First-principles data

GGA-PBE run on MgO (001), 12.6 Å thin film (remark: doubtful: it includes the strain energy of another functional's geometry) finished: γ_surf = 0.84 J/m^2; vs experimental value: surface energy 1.2 J/m² ((001) face, extrapolated to 0 K, cleavage or contact angle)
PET-MAD-S 1.6 (machine-learned potential) run on alpha-Zr in P63/mmc, (10-11) surface, 19.7 Å film finished: γ_surf = 1.78 J/m^2; vs experimental value: Zr (α (hcp), P63/mmc): mean surface energy 1.9 J/m²
GGA-PBE run on NbMo in Cmmm, (100) surface, 12.9 Å film finished: γ_surf = 3.02 J/m^2
PBEsol+D3(BJ) run on fluorite-type Al2Cu in Fm-3m, (110) surface, 8.1 Å film (remark: doubtful: it includes the strain energy of another functional's geometry) finished: γ_surf = 1.93 J/m^2
PET-MAD-S 1.6 (machine-learned potential) run on stishovite (SiO2) in P42/mnm, (110) surface, 12.0 Å film finished: γ_surf = 1.33 J/m^2; vs experimental value: SiO2 (amorphous, fused silica): mean surface energy 0.3 J/m² (approximate, solid-vapour)
PET-OMAD-S+D3(BJ) (machine-learned potential) run on AlB2P3 (11-20) in No. 156, 8.5 Å thin film finished: γ_surf = 1.46 J/m^2
PET-OMat-S (machine-learned potential) run on rutile TiO2 (100) in No. 136, 11.5 Å thin film finished: γ_surf = 0.65 J/m^2; vs experimental value: TiO2 (rutile, P42/mnm): mean surface energy 2.2 J/m² (anhydrous surface)
GGA-PBE run on FeMoSi2 (001) in No. 4, 9.4 Å thin film (remark: doubtful: it includes the strain energy of another functional's geometry) finished: γ_surf = 2.37 J/m^2
GGA-PBE run on B20 NiSi (001), 4.5 Å thin film (remark: doubtful: it includes the strain energy of another functional's geometry) finished: γ_surf = 0.91 J/m^2
GGA-PBEsol run on rock salt SnSb (110) in No. 225, 8.6 Å thin film finished: γ_surf = 0.46 J/m^2
GGA-PBEsol run on PtPdGeSi in P21/m, (001) surface, 18.2 Å film finished: γ_surf = 1.22 J/m^2
GGA-PBEsol run on SnGe2Se3 (010) in No. 8, 4.0 Å thin film finished: γ_surf = 0.24 J/m^2